Computed values

SiO2/Si(110), Si atom (bonded to 4 O at 1.60 to 1.63 Å; 5.1 Å into the amorphous SiO2 from the interface) in a stack; r²SCAN ΔSCF on HSE06 geometries (remark: atoms' shifts narrowly missed their lab check; one small model of the interface; the frozen core made Si's shifts 12% too large in test molecules; includes this model's interface dipole); core-level Si 2p binding-energy shift (relative to the mean line inside the Si) 4.18 eV